Calculated properties

* gas-phase dissociative electron attachment e⁻ + SbCl3(NHMe2) → SbCl2(NHMe2)⁻ + Cl: r2SCAN-D4//ωB97X-D3(BJ) (remark: not checked against measurements) thermochemical threshold energy at 0 K 1.78 eV
* the gas-phase dissociative ionization e⁻ + Co(vtms)(CO)2(NO) → Co(vtms)(CO)2⁺ + NO + 2 e⁻, vtms: vinyltrimethylsilane: r2SCAN-D4//ωB97X-D3(BJ) (remark: not checked against measurements) thermochemical threshold energy at 0 K 9.21 eV
* dissociative ionization of gas-phase TaCl4(OH) by electron impact to give TaCl3(OH)⁺ + Cl + 2e⁻: CCSD(T)//ωB97X-D3(BJ) (remark: not checked against measurements) thermochemical threshold energy at 0 K 10.51 eV
* ZrCl4⁻ formation from gaseous ZrCl4(PH3) by electron-induced dipolar dissociation with loss of PH3⁺: CCSD(T)//ωB97X-D3(BJ) (remark: not checked against measurements) thermochemical threshold energy at 0 K 8.64 eV